| Formula | Symmetry | System | Theory | Result |
|---|---|---|---|---|
| I-42d ZnSnP2(110) on P-4m2 HgCdTe2(100) [zincblende (110)] | - | - | r²SCAN+rVV10 | separation work 0.66 J/m2; interface dipole Δ 0.36 eV |
| Ba3(BO3)P | P63/mmc | electrons | r²SCAN+SOC | maximum PF/τ at 900 K 39 ×10¹⁰ W/(m K² s) |
| Ba2AuIn | P4/mmm, tetragonal | 197Au Mössbauer spectrum | r2SCAN | QS(Au) -0.50 mm/s; gold electric field gradient (Vzz) -4.75 ×10²¹ V/m²; Au-site field-gradient asymmetry parameter 0.00 |
| Mn2NiPd9 | P4/mmm, tetragonal | - | r2SCAN | P(EF) -45 % |